Simulation summary

Calculations on Mg4La2PtLi (Pm) with PBEsol yield a calculated E<sub>gap</sub> of 0.00 eV.
With HSE06, we obtain for a (11-20) slab of Fe1 O2 Pt1 (about 8 Å thick (on the ordered crystal's own axes)) a calculated E<sub>gap</sub> of 0.00 eV.
Calculations on Bi1 Ca1 Pd1 (110) (F-43m) (11.8 Å film) with vdW-DF-cx yield a calculated E<sub>gap</sub> of 0.00 eV.
Calculations on Au1 Ba1 Sc1 Te3 (110) (P2<sub>1</sub>/m) (11.5 Å film) with HSE06 yield a calculated E<sub>gap</sub> of 1.62 eV.